First-principles data

Hf5Zr2N7 (C2/m), O substituting for N (site 3 of 4), 7.14% O; PBE; lattice constant a 14.05 Å; lattice constant b 3.220 Å; lattice constant c 7.891 Å; mean distance from the doped site to its 6 nearest neighbours 2.349 Å; change in volume per atom 0.141 %
Al2B3N5 (No. 8); rev-vdW-DF2; lattice constant a 5.712 Å; lattice constant b 2.669 Å; lattice constant c 11.58 Å; β of the conventional cell 91.48 °
BaSnF4 (P4/nmm); rev-vdW-DF2; lattice constant a 4.392 Å; lattice constant c 10.83 Å; density 5.279 g/cm³; mean distance to the nearest neighbour 2.344 Å; mean spacing of the layers 10.83 Å; vs lab value: a = 4.356 Å (powder, X-ray diffraction), density = 5.15 g/cm³ (tetragonal, X-ray density)
GeSiO4 (I-4); PBE; lattice constant a 5.038 Å; lattice constant c 7.519 Å
HgZn5S3Se3 (P3m1); PBEsol; lattice constant a 3.945 Å; lattice constant c 19.42 Å
Pd2GeSi (No. 31), In on the Ge site (In_Ge), In doping level: 25%; r²SCAN; lattice constant a 3.451 Å; lattice constant b 5.846 Å; lattice constant c 6.274 Å; mean distance from the doped site to its 8 nearest neighbours 2.771 Å; change in volume per atom 2.286 %
VCrCSi (R3m), Ta substituting for V, 14.3% Ta; r²SCAN; lattice constant a 2.948 Å; lattice constant c 18.47 Å; mean distance from the doped site to its 3 nearest neighbours 2.213 Å; change in volume per atom 1.195 %
Ge7Si5 (P3m1), B substituting for Si (site 1 of 5), 1 in 15; r²SCAN; lattice constant a 3.908 Å; lattice constant c 19.09 Å; mean distance from the doped site to its 4 nearest neighbours 2.105 Å; change in volume per atom -2.466 %
FeCo2Ni (No. 123); PBE; lattice constant a 3.526 Å; lattice constant c 3.563 Å
Ga3AsSb2 (I-4m2); LDA; lattice constant a 4.181 Å; lattice constant c 17.72 Å; density 5.657 g/cm³; mean distance to the nearest neighbour 2.542 Å; mean distance from Ga to its 4 nearest neighbours 2.561 Å
A15 Nb3Ga (Pm-3n), Sb substituting for Ga, 1 in 8; PBEsol; lattice constant a 5.133 Å; mean distance from the doped site to its 12 nearest neighbours 2.918 Å; change in volume per atom 1.020 %
MgZnO2 (No. 156), Cu on the Zn site (Cu_Zn) (site 2 of 2), 1 out of 8; PBEsol; lattice constant a 3.259 Å; lattice constant c 10.27 Å; mean distance from the doped site to its 4 nearest neighbours 1.981 Å; change in volume per atom -0.179 %
Sr2ZrTiO6 (No. 87), La on the Sr site (La_Sr), La doping level: 10%; r²SCAN; lattice constant a 5.650 Å; lattice constant c 8.128 Å; mean distance from the doped site to its 12 nearest neighbours 2.798 Å; change in volume per atom 0.148 %
Mo4SSe7 (No. 156); PBE+D3(BJ); lattice constant a 3.261 Å; lattice constant c 25.29 Å
Mo2S3Se (P-3m1), Te substituting for Se, 1 in 6; r²SCAN+D3(BJ); lattice constant a 3.209 Å; lattice constant c 25.14 Å; mean distance from the doped site to its 3 nearest neighbours 2.688 Å; change in volume per atom 1.066 %
rock-salt ZrN (No. 225), Sc on the Zr site (Sc_Zr), 1 out of 16; PBE; lattice constant a 4.591 Å; mean distance from the doped site to its 6 nearest neighbours 2.276 Å; change in volume per atom -0.364 %